Co₄YBaP₄ (P4/mmm, tetragonal) was studied in r2SCAN, where its atomic volume equals 15.5 A^3/atom.

Within PET-OMat-S (machine-learned potential), Ga_Ti⁰ (14-fold site) in Ga₂Ti₆N (P4/mmm, tetragonal) (36-atom cell, from the pure elements) is found to have a ΔE_f of 2.48 eV.